Computed values

Within DFT-PBEsol, Sr6Si2SO in C2/m is found to have a bulk modulus of 41 GPa.
Within DFT-HSE06, Sb substituting for Te (next to 4 Hg) in CdHg3STe3 in Amm2 (8.33% Sb) is found to have a calculated gap between filled and empty levels of 0.000 eV.
the (100) Sr2Ni3 surface in #71 (slab thickness = 8.4 Å) was studied in DFT-HSE06, where its work function equals 2.61 eV.
Within DFT-r2SCAN, Cr2Fe in Fmmm is found to have a density of states within about 0.4 eV of the Fermi level of 0.729 states/eV per atom, a spin polarisation near the Fermi level of 18.18 % and a largest spin moment on one atom of 2.477 μB.